Calculated properties

Co (P63/mmc), cleavage through a sheet of Ag on Co sites in the (0001) plane, 4.78 Ag per nm² or 1 per 4 primitive cells of the plane, neutral cell, cut between atomic planes 1.98 Å apart / r²SCAN on rescaled PBEsol geometries (remark: not checked against measurements) / relaxed work of separation W_sep (both surfaces combined): 3.37 J/m²
Al (Fm-3m), (111) cleavage through a layer of substitutional Sb on Al sites, 3.63 Sb atoms/nm² (1 per 4 primitive surface cells), charge-neutral supercell, cleaved between atomic layers 2.30 Å apart / PBEsol on rescaled r²SCAN geometries (remark: not checked against measurements) / relaxed work of separation W_sep (both surfaces combined): 1.317 J/m²
Cu (Fm-3m), (111) cleavage through a layer of substitutional Sb on Cu sites, 4.52 Sb atoms/nm² (1 per 4 primitive surface cells), charge-neutral supercell, cleaved between atomic layers 2.06 Å apart / PBEsol on rescaled r²SCAN geometries (remark: not checked against measurements) / relaxed work of separation W_sep (both surfaces combined): 1.899 J/m²
HfN (Fm-3m), cleavage fracture on (110) planes, both surfaces Hf–N terminated, initial interplanar distance 1.60 Å at the cleavage plane / DFT-r2SCAN (remark: not checked against measurements; r2SCAN probably overstates the clean faces' magnetism) / Griffith work of fracture after relaxation in a 1×1 in-plane cell (both fracture surfaces together): 5.50 J/m² / unrelaxed cleavage energy (total for both faces): 6.00 J/m² / maximum traction under rigid separation: 43.9 GPa / opening δ at σ_max: 0.55 Å / unrelaxed cleavage energy per broken bond: 1.35 eV
Be (P63/mmc), cleavage fracture on (10-10) planes, cleaved between atomic layers spaced 1.31 Å apart / r²SCAN+rVV10 on r²SCAN geometries (remark: not checked against measurements) / Griffith work of fracture after relaxation in a 1×1 in-plane cell (both fracture surfaces together): 4.29 J/m² / unrelaxed cleavage energy (total for both faces): 4.46 J/m² / rigid-block cohesive strength estimated at the separation of maximum traction in r2SCAN: 35.1 GPa
Ir (Fm-3m), cleavage fracture on (111) planes, cleaved between atomic layers spaced 2.22 Å apart / DFT-r2SCAN (remark: not checked against measurements) / Griffith work of fracture after relaxation in a 1×1 in-plane cell (both fracture surfaces together): 5.05 J/m² / unrelaxed cleavage energy (total for both faces): 5.13 J/m² / maximum traction under rigid separation: 42.8 GPa / opening δ at σ_max: 0.45 Å / unrelaxed cleavage energy per broken bond: 0.68 eV
C (Fd-3m), cleavage fracture on (100) planes, cleaved between atomic layers spaced 0.89 Å apart / PBEsol on rescaled r²SCAN geometries (remark: not checked against measurements; may be of another magnetic state) / Griffith work of fracture after relaxation in a 1×1 in-plane cell (both fracture surfaces together): 17.84 J/m² / unrelaxed cleavage energy (total for both faces): 18.45 J/m² / rigid-block cohesive strength estimated at the separation of maximum traction in r2SCAN: 213.2 GPa
TiN (Fm-3m), cleavage on the (110) plane, cut between atomic planes 1.50 Å apart, with Ti and N outermost on both sides / PBEsol on rescaled r²SCAN geometries (remark: not checked against measurements; may be of another magnetic state) / Griffith work of fracture after relaxation in a 1×1 in-plane cell (both fracture surfaces together): 6.05 J/m² / unrelaxed cleavage energy (total for both faces): 6.81 J/m² / rigid-block cohesive strength estimated at the separation of maximum traction in r2SCAN: 48.2 GPa
MgF2 (P42/mnm), cleavage fracture on (110) planes, rutile-type, interlayer spacing 0.69 Å at the cleavage plane, F as the top layer of each surface / r²SCAN+rVV10 on r²SCAN geometries (remark: not checked against measurements) / Griffith work of fracture after relaxation in a 1×1 in-plane cell (both fracture surfaces together): 1.837 J/m² / unrelaxed cleavage energy (total for both faces): 2.22 J/m² / rigid-block cohesive strength estimated at the separation of maximum traction in r2SCAN: 15.9 GPa
TiC (Fm-3m), cleavage fracture on (311) planes, cut between atomic planes 0.65 Å apart, with C outermost on one side and Ti on the other, reconstructed in a cell of 5.30 × 6.12 Å at 107° / r²SCAN+rVV10 on r²SCAN geometries (remark: not checked against measurements; may depend on the slab's thickness; r2SCAN probably overstates the clean faces' magnetism) / relaxed W_sep (two-surface total, lowest-energy r2SCAN geometry found): 6.05 J/m²
Zn (P63/mmc), cleavage on the (0001) plane, cut between atomic planes 2.46 Å apart / PBEsol on rescaled r²SCAN geometries (remark: not checked against measurements) / Griffith work of fracture after relaxation in a 1×1 in-plane cell (both fracture surfaces together): 0.931 J/m² / unrelaxed cleavage energy (total for both faces): 0.926 J/m² / rigid-block cohesive strength estimated at the separation of maximum traction in r2SCAN: 6.04 GPa
RuAl (Pm-3m), cleavage fracture on (210) planes, cleaved between atomic layers 0.67 Å apart, one surface Ru-terminated and the other Al-terminated / r²SCAN+rVV10 on r²SCAN geometries (remark: not checked against measurements; r2SCAN probably overstates the clean faces' magnetism) / Griffith work of fracture after relaxation in a 1×1 in-plane cell (both fracture surfaces together): 5.95 J/m² / unrelaxed cleavage energy (total for both faces): 6.29 J/m² / rigid-block cohesive strength estimated at the separation of maximum traction in r2SCAN: 37.3 GPa
NaCl (Fm-3m), cleavage fracture on (100) planes, both surfaces Na–Cl terminated, initial interplanar distance 2.80 Å at the cleavage plane / r²SCAN+rVV10 on r²SCAN geometries (remark: not checked against measurements) / Griffith work of fracture after relaxation in a 1×1 in-plane cell (both fracture surfaces together): 0.564 J/m² / unrelaxed cleavage energy (total for both faces): 0.576 J/m² / rigid-block cohesive strength estimated at the separation of maximum traction in r2SCAN: 4.10 GPa
Ru (P63/mmc), cleavage through a sheet of S on Ru sites in the (0001) plane, 3.95 S per nm² or 1 per 4 primitive cells of the plane, neutral cell, cut between atomic planes 2.13 Å apart / DFT-r2SCAN (remark: not checked against measurements) / relaxed work of separation W_sep (both surfaces combined): 4.20 J/m²